Computed values

| formula | case | functional | remark | Fermi level above the 4H-SiC VBM at which charge states 0 and -1 have equal formation energy [eV] | (0/-1) level below E_C of 4H-SiC [eV] | E_t − E_v (0/-1), a-SiO2 [eV] | depth of the (0/-1) defect level below the conduction band edge of amorphous SiO2 [eV] |
|---|---|---|---|---|---|---|---|
| interstitial C near the interface of SiO2 on the polar faces of 4H-SiC | 4.2 Å into the 4H-SiC from interface 1, the Si face, (0001), of 4H-SiC against SiO2, bonded to 1 C + 2 Si at charge +2, bonded to 1 C + 3 Si at charge -2 | DFT-HSE06 | one site in one model; a lower state of another sort isn't counted; its depth differs with its charge; this method missed its lab check | 2.60 | 0.53 | 4.72 | 2.75 |